Calculated properties

formula	case	method	remark	transition level above valence band of GaN (0/-1) [eV]
Si2=N• dangling bond near the Si3N4/polar GaN interfaces	4.6 Å into the amorphous Si3N4 from interface 2, the N face, (000-1), of GaN against Si3N4	HISS	one site in one model; the same calculation in HSE06 missed its lab check	1.74